CH$_{3}$CO* dissociation into CH$_{3}$* and CO* on Mo(111) | rev-vdW-DF2 (remark: this method missed its lab check) | activation energy from the adsorbed reactant 0.68 eV
the product complex of the gas-phase ligand exchange BCl3 + AlH3 → BHCl2 + AlH2Cl, singlet | ωB97X-D3(BJ) | Al-Cl internuclear distance for the bond formed in going from reactants to products 2.08 Å | MBO(Al–Cl) for the bond formed during the reaction 1.22